- In2Al2NP3 [Amm2, orthorhombic]: DFT (PBEsol) lowest optical phonon at the zone centre (negative if imaginary) 48.71 cm⁻¹
- Ti4NiCu [P4/mmm, tetragonal]: hybrid DFT (HSE06) lowest optical phonon at the zone centre (negative if imaginary) 107.5 cm⁻¹
- NbZrCN [R3m, rhombohedral]: DFT (PBEsol) lowest optical phonon at the zone centre (negative if imaginary) 157.9 cm⁻¹
- alpha-PbO2-type germanium dioxide [Pbcn, orthorhombic], +1.8% [001]/[010] shear strain: PET-OMAD-S (machine-learned potential) lowest optical phonon at the zone centre (negative if imaginary) 185.5 cm⁻¹
- Ba4Pt [Pm-3m, cubic]: vdW-DF-C09 lowest optical phonon at the zone centre (negative if imaginary) 31.08 cm⁻¹
- zirconium monotelluride [P4/nmm, tetragonal]: PET-OMAD-S+D3(BJ) (machine-learned potential) lowest optical phonon at the zone centre (negative if imaginary) 79.78 cm⁻¹
- Ti2NiB2 [P4/mbm, tetragonal]: SevenNet-0 (machine-learned potential) lowest optical phonon at the zone centre (negative if imaginary) 131.0 cm⁻¹
- CuPO2 [I-42d, tetragonal]: DFT (PBEsol) lowest optical phonon at the zone centre (negative if imaginary) -603.9 cm⁻¹